Q: What does HSE12s give for Ag1 La2 Rh2 (P2/m) (remark: without LO-TO splitting)?
A: The highest Γ-point phonon frequency is 157 cm⁻¹.

Task: estimate the r2SCAN+rVV10 result for 2H-WTe2 (P63/mmc) (+0.8% uniaxial strain along [0001]) (remark: without LO-TO splitting).
Answer: highest Γ-point phonon frequency 247 cm⁻¹

Q: What does r2SCAN give for cubic Rb2Se (remark: without LO-TO splitting)?
A: The highest Γ-point phonon frequency is 101 cm⁻¹.

Q: What does PBEsol give for Cu2 Ge1 Hg1 S1 Se1 Te2 (Cm) (-1.2% uniaxial strain along [001]) (remark: without LO-TO splitting)?
A: The highest Γ-point phonon frequency is 315 cm⁻¹.